Simulation summary

[r²SCAN on r²SCAN+rVV10 geometries] bare GaN(10-10), surface N atom (bonded to 3 Ga, and to Si of the adsorbate; level with the adsorbate-free surface's top heavy atom; one of 2 alike) beside reacted Si2H6 (split into H4Si2 (on N) and 2 × H (on Ga)), coverage 1.01 per nm² (remark: other products may be lower): Bader charge on N in the ground state = -1.88 e, final-state Bader charge of N, including the core-hole charge = -1.51 e
[r²SCAN on r²SCAN+rVV10 geometries] bare β-Si₃N₄ (101̄0) surface, surface N atom (bonded to 3 Si; 2.0 Å below the adsorbate-free surface's top heavy atom; one of 3 alike) beside intact adsorbed HNMe2, adsorption density 0.76 nm⁻² (remark: a bond of the surface opens): Bader charge on N in the ground state = -2.32 e, final-state Bader charge of N, including the core-hole charge = -1.75 e, peak-to-peak variation of the initial-state nitrogen 1s shift among like atoms = 0.32 eV
[r2SCAN] added nitrogen atom in amorphous TaC, in one cell, at the highest saddle of the easiest endless path, with nearby atoms C 1.35, Ta 2.01, Ta 2.06 Å away (remark: a learned potential made the glass): net Bader charge of the nitrogen atom = -1.50 e, partial atomic volume Ω_N (rough estimate) = 9.7 Å^3, max. displacement u_max of the host atoms (reached by C) = 0.48 angstrom
[r2SCAN] amorphous HfO₂ sandwiched between TiN(001) electrodes, added N atom (bonded to 3 Hf at 2.09 to 2.14 Å and 1 Ti at 2.11 Å; 2.2 Å into the amorphous HfO2 from the electrode's outer plane) at interstitial N (2.2 Å into the amorphous HfO2 from the electrode's outer plane) in a stack (remark: one small model of the interface; the stack has a lower, rebuilt form; includes a wider rearrangement of the stack): Bader charge on N in the ground state = -1.74 e, electron gain on the core-hole atom in bands within about 1 eV of the Fermi level = -0.01
[r²SCAN on r²SCAN+rVV10 geometries] bare β-Ga2O3(010), N atom (bonded to 2 C, and to Ga of the surface) of intact adsorbed pyridine, coverage 0.73 per nm² (remark: the surface is metastable, as it has a lower form): Bader charge on N in the ground state = -1.35 e
[r²SCAN on r²SCAN+rVV10 geometries] F-terminated m-HfO₂(1̄11) (18.3 F nm⁻²), N atom (bonded to 2 C and Si) of intact adsorbed SiH3(NiPr2), adsorption density 0.76 nm⁻² (remark: the surface is metastable, as it has a lower form; a bond of the surface opens): Bader charge on N in the ground state = -1.56 e, final-state Bader charge of N, including the core-hole charge = -1.34 e, change in adsorbate Bader electron population from the ground state to the core-hole state (overestimates electron transfer) = 0.11
[r²SCAN on r²SCAN+rVV10 geometries] dried amorphous SiO₂ surface with strained, exposed Si and a free OH density of 1.4 nm⁻², N atom (bonded to H, C and Si; accepting an H bond from O, donating an H bond to O) of intact adsorbed SiH2(NHtBu)2, adsorption density 0.69 nm⁻² (remark: one small patch, and a learned potential made the glass; the surface is metastable, as it has a lower form): Bader charge on N in the ground state = -1.59 e, final-state Bader charge of N, including the core-hole charge = -1.38 e, change in adsorbate Bader electron population from the ground state to the core-hole state (overestimates electron transfer) = 0.12
[r²SCAN on r²SCAN+rVV10 geometries] Ru(0001) slab with H adatoms in threefold fcc sites at full monolayer coverage, N atom (in C16H40N4Ta, which has no bond to the surface; bonded to 2 C and Ta; one of 2 alike) of reacted Ta(NtBu)(NEt2)3 (turned into C16H40N4Ta (with H from the slab, with no bond to the surface)), adsorption density 0.63 nm⁻² (remark: other products may be lower; the hole is probably overscreened in this small cell; a charge-transfer final state, so the main line may lie higher): final-state Bader charge of N, including the core-hole charge = -1.19 e, change in adsorbate Bader electron population from the ground state to the core-hole state (overestimates electron transfer) = 0.43